DFT results

Co1 Cu1 In2 [Imm2, No. 44] was studied in PBEsol+SOC, where its electronic density of states near the Fermi level (within about 0.2 eV) equals 0.575 states/eV per atom, its highest spin magnetic moment among all atomic sites equals 0.232 μB and its largest single-atom μ_orb (magnitude) equals 0.010 μB.